Calculated properties

Calculations on Pb_Ca in monoclinic CaYSc2Se4 (space group P2/m, monoclinic) (1 in 4) with PBEsol yield an electronic DOS in a window of about ±0.4 eV centered on the Fermi energy of 0.520 states/eV per atom.

With HSE06, we obtain for Bi_Te in tetragonal manganese(II) telluride (MnTe) (space group I-4m2, tetragonal) (1 in 16) a computed largest gap near EF of 1.424 eV, a computed E_gap (HOMO-LUMO) of 0.517 eV and a maximum local spin moment of 4.406 μ_B. In experiments on undoped MnTe (NiAs type, P63/mmc), the band gap is 1.27 eV.

Calculations on the (110) surface of CuZnBi (space group F-43m) (10.9 Å film) with BEEF-vdW yield an electronic DOS in a window of about ±0.2 eV centered on the Fermi energy of 0.392 states/eV per atom.

Calculations on orthorhombic Ga6Al2PNAs6 (space group Amm2, orthorhombic) with GFN1-xTB (tight binding) yield an isotropic shear modulus μ (Hill approximation) of 32.61 GPa, a Hill-averaged Young's modulus of 83.25 GPa, a highest zone-center phonon frequency of the computed cell of 390.3 cm-1, a mixing enthalpy with respect to Pmm2 Ga3AlPAs3 and Pmm2 Ga3AlNAs3 of 7.920 meV atom⁻¹, a ν_VRH of 0.277 and an empirically estimated Vickers hardness of 4.924 GPa.

Calculations on cubic Mo4CoGaSe8 (space group F-43m, cubic) with PBEsol yield a net magnetic moment μ of 0.14 μB/atom.

Calculations on the (010) orthorhombic YB2C surface (space group Pbam, orthorhombic) (3.4 Å film) with r2SCAN yield an electronic DOS in a window of about ±0.2 eV centered on the Fermi energy of 0.446 states/eV per atom.

With r2SCAN, we obtain for Y substituting for Zr (11-fold site) in Zr6Bi2As (space group P31m) (1 in 18) a ΔE_sub of -0.51 eV.

Calculations on the (010) orthorhombic CdZn4Se4Te surface (space group Imm2, orthorhombic) (8.2 Å film) with r2SCAN yield a surface energy γ of 0.36 J m-2.

Calculations on monoclinic Sc3TiNiPd3 (space group C2/c, monoclinic) with PET-OMat-S (machine-learned potential) yield an isotropic shear modulus μ (Hill approximation) of 32.33 GPa, a Hill-averaged Young's modulus of 88.66 GPa, a highest zone-center phonon frequency of the computed cell of 275.8 cm-1, a mixing enthalpy with respect to I4/mmm Sc3TiPd4 and I4/mmm Sc3TiNi4 of 11.04 meV atom⁻¹, a ν_VRH of 0.371 and a vL (polycrystal) of 4.825 km s⁻¹.

With HSE06, we obtain for the (11-20) trigonal CdHgSSe surface (space group P3m1, trigonal) (4.2 Å film) an ionisation energy of 6.22 eV.

With HSE06, we obtain for the (110) orthorhombic PdIrTe3 surface (space group Cmc2_1, orthorhombic) (8.0 Å film) a WF of 5.06 eV.

With MS-B86bl, we obtain for Zr_Zn in stannite copper zinc tin sulfide (1 in 4) (remark: doubtful: it includes the strain energy of another functional's geometry) a ΔE_sub of -0.77 eV.

Calculations on rhombohedral CuInSn (space group R-3m, rhombohedral) with PBEsol yield a ΔEf of -0.03 eV per atom.

Calculations on a neutral Sc vacancy (next to 2 As, 3 P and 1 Sb) in Sc6P3As2Sb (space group C2/m) (36-atom cell) with HSEsol yield an electronic DOS in a window of about ±0.4 eV centered on the Fermi energy of 0.198 states/eV per atom.

Calculations on Ca2PdPtIn (space group C2) with LDA (remark: doubtful: it includes the strain energy of another functional's geometry) yield a mixing enthalpy with respect to C2/c Ca2Pt2In and C2/c Ca2Pd2In of -3.408 meV atom⁻¹.

With rVV10, we obtain for Te_Nb (q = 0) in orthorhombic NbTe5 (space group Cmcm, orthorhombic) (36-atom cell, Nb-rich) an E_form of 2.81 eV.

Calculations on Bi_Sn in triclinic Pb5Sn2Se7 (space group P-1, triclinic) (1 in 4) with SCAN+rVV10 (remark: doubtful: it includes the strain energy of another functional's geometry) yield a ΔE_sub of 0.70 eV.

Calculations on Vac_Zn (q = 0) (site 2 of 5) in tetragonal La2Zn7Ga (space group P-4m2, tetragonal) (30-atom cell, from the pure elements) with LDA yield an E_form of 1.20 eV.

With sX-LDA, we obtain for the (010) orthorhombic Cd4ZnSe2Te3 surface (space group Imm2, orthorhombic) (6.6 Å film) an E_vac − E_CBM of 4.08 eV.

Calculations on In substituting for Al in LaPd2Al3 (space group P6/mmm) (16.7% In) with r2SCAN yield an electronic DOS in a window of about ±0.4 eV centered on the Fermi energy of 0.445 states/eV per atom.

Calculations on triclinic Li3Ta3O8N (space group P1, triclinic) (middle pair) with HSE06 (remark: doubtful: the reference from which the result counts may be unsound) yield a pair interaction energy (negative = attractive) of -1.280 eV.

Calculations on As substituting for Se (9-fold site) in BaTiSe3 (space group P3m1) (16.7% As) with LAK (remark: doubtful: the moment doesn't fit the electron count, so bands are partly filled on this k-mesh) yield a computed E_gap (HOMO-LUMO) of 0.000 eV.

Calculations on orthorhombic ScTa2Ru (space group Immm, orthorhombic) with PBEsol yield a cell volume per atom of 17.0 Å³ per atom.

With PET-OMAD-S (machine-learned potential), we obtain for monoclinic In7GaAl2P6As4 (space group C2, monoclinic) a vL (polycrystal) of 4.691 km s⁻¹, a transverse wave speed cT in a polycrystalline solid of 2.548 km s⁻¹ and a Debye temperature from elastic constants of 290.0 K.